First-principles data

crystal & case & theory & remark & result \\
\hline
beta-Si$_{3}$N$_{4}$ (0001) (clean surface) & surface Si atom (bonded to 4 N; 0.2 Å below the adsorbate-free surface's top heavy atom) beside reacted CF4 (split into CF2 (on N) and 2 × F (on Si)), coverage 0.67 per nm² & r²SCAN ΔSCF on r²SCAN+rVV10 geometries & its lab check passed, but had no case like this; the surface is metastable, as it has a lower form; other products may be lower & Si 2p3/2 binding energy (referenced to the vacuum level of the adsorbate-free surface, calibrated to one measured line) 107.98 eV; Si 2p3/2 core-level shift with respect to the substrate line 1.17 eV; Si 2p3/2 XPS shift due to initial-state effects, measured from the substrate's own peak 1.03 eV; final-state component of the Si 2p3/2 CLS (referenced to the substrate line) 0.14 eV \\
a-SiO$_{2}$ (4.1 F/nm²) & surface Si atom (bonded to F and 3 O, and to N of the adsorbate; 1.4 Å below the adsorbate-free surface's top heavy atom) beside intact adsorbed NH3, coverage 0.69 per nm² & PBEsol ΔSCF on r²SCAN+rVV10 geometries & its lab check passed, but had no case like this; one small patch, and a learned potential made the glass; the surface is metastable, as it has a lower form & Si 2p3/2 binding energy (referenced to the vacuum level of the adsorbate-free surface, calibrated to one measured line) 109.38 eV; Si 2p3/2 core-level shift with respect to the substrate line 0.13 eV \\
clean NiSi(010) surface (indexed in Pnma with b as the shortest axis) & Si atom (bonded to 3 H and N, and to 2 Ni of the surface) of intact adsorbed SiH3(NMe2), coverage 0.89 per nm² & PBEsol ΔSCF on r²SCAN+rVV10 geometries & its lab check passed, but had no case like this; the thin slab distorts; the surface is metastable, as it has a lower form & E$_{B}$(Si 2p3/2) (E$_{F}$ = 0, calibrated to one experimental line) 101.02 eV; Si 2p3/2 core-level shift with respect to the substrate line 1.25 eV \\
HfO$_{2}$($\bar{1}$11) (monoclinic, clean surface) & Si atom (in C3H9Si; bonded to 3 C, and to O of the surface) of reacted SiMe3F (split into C3H9Si (on O) and F (on Hf)), coverage 0.76 per nm² & HSE06 ΔSCF on r²SCAN+rVV10 geometries & its lab check passed, but had no case like this; other products may be lower & Si 2p3/2 binding energy (referenced to the vacuum level of the adsorbate-free surface, calibrated to one measured line) 106.12 eV \\
Cl-terminated Si(100)-(2×1) (one Cl per dimer atom) & surface Si atom (bonded to Cl and 2 Si, and to O of the adsorbate; 1.9 Å below the adsorbate-free surface's top heavy atom; one of 2 alike) beside reacted SOCl2 (split into Cl2S (with no bond to the surface) and O (on Si)), coverage 0.85 per nm² & HSE06 ΔSCF on r²SCAN+rVV10 geometries & its lab check passed, but had no case like this; other products may be lower & Si 2p3/2 binding energy (referenced to the vacuum level of the adsorbate-free surface, calibrated to one measured line) 106.72 eV; Si 2p3/2 core-level shift with respect to the substrate line 1.65 eV \\
bare Si$_{0.5}$Ge$_{0.5}$(100) slab with surface dimers buckled in a p(2 × 2) pattern & surface Si atom (bonded to Si and 2 Ge, and to Cl of the adsorbate; 0.6 Å below the adsorbate-free surface's top heavy atom) beside intact adsorbed AlMe2Cl, coverage 0.82 per nm² & HSE06 ΔSCF on r²SCAN+rVV10 geometries & its lab check passed, but had no case like this; one random arrangement of the alloy; at best metastable, as a reacted form is lower & Si 2p3/2 binding energy (referenced to the vacuum level of the adsorbate-free surface, calibrated to one measured line) 104.90 eV; Si 2p3/2 core-level shift with respect to the substrate line 0.68 eV \\
bare monoclinic ZrO2(-111) & Si atom (in Br3Si; bonded to 3 Br, and to O of the surface) of reacted SiBr4 (split into Br3Si (on O and Zr) and Br (on Zr)), coverage 0.75 per nm² & HSE06 ΔSCF on r²SCAN+rVV10 geometries & its lab check passed, but had no case like this; other products may be lower & Si 2p3/2 binding energy (referenced to the vacuum level of the adsorbate-free surface, calibrated to one measured line) 108.64 eV \\
anatase TiO$_{2}$(001) hydroxylated to 4.7 terminal OH groups/nm² & Si atom (bonded to N and 3 C) of intact adsorbed trimethyl(pyrrolidino)silane, coverage 0.78 per nm² & PBEsol ΔSCF on r²SCAN+rVV10 geometries & its lab check passed, but had no case like this; the real surface's full reconstruction is left out; at best metastable, as a reacted form is lower & Si 2p3/2 binding energy (referenced to the vacuum level of the adsorbate-free surface, calibrated to one measured line) 105.83 eV \\
bare, unpassivated (0001) surface of the α polymorph of Al$_{2}$O$_{3}$ & Si atom (bonded to 3 O of the surface) of reacted SiCl2 (split into Si (on O) and 2 × Cl (on Al)), coverage 0.73 per nm² & PBEsol ΔSCF on r²SCAN+rVV10 geometries & its lab check passed, but had no case like this; other products may be lower & Si 2p3/2 binding energy (referenced to the vacuum level of the adsorbate-free surface, calibrated to one measured line) 106.36 eV \\
clean (001) face of TiSi$_{2}$ in the C54 structure & surface Si atom (bonded to 2 Si and 4 Ti, and to C of the adsorbate; 0.1 Å below the adsorbate-free surface's top heavy atom) beside intact adsorbed CH2, coverage 0.64 per nm² & RPBE ΔSCF on r²SCAN+rVV10 geometries & its lab check passed, but had no case like this; the thin slab distorts; the surface is metastable, as it has a lower form & E$_{B}$(Si 2p3/2) (E$_{F}$ = 0, calibrated to one experimental line) 99.50 eV; Si 2p3/2 core-level shift with respect to the substrate line 0.42 eV \\
beta-Ga$_{2}$O$_{3}$ (010) (clean surface) & Si atom (in Cl2Si; bonded to 2 Cl, and to 2 O of the surface) of reacted SiCl4 (split into Cl2Si (on O) and 2 × Cl (on Ga)), coverage 0.73 per nm² & PBEsol ΔSCF on r²SCAN+rVV10 geometries & its lab check passed, but had no case like this; the surface is metastable, as it has a lower form; other products may be lower & Si 2p3/2 binding energy (referenced to the vacuum level of the adsorbate-free surface, calibrated to one measured line) 108.48 eV \\